formula	method	remark	log10 of the forward rate coefficient in s⁻¹ at 200 °C	log10 of the forward rate coefficient in s⁻¹ at 300 °C	log10 of the forward rate coefficient in s⁻¹ at 400 °C	log10 k_b (s⁻¹ per site, unit coverages) at 300 °C
the reaction C2H5* → CH3* + CH2* on Ru(10-15)	harmonic transition-state theory on RPBE//rev-vdW-DF2	-	3.3	5.1	6.5	2.2
AlBr2* → AlBr* + Br* on Mo(111)	harmonic transition-state theory on optB88-vdW//rev-vdW-DF2	the same calculation in rev-vdW-DF2 missed its lab check on barriers	11.7	11.8	11.8	7.5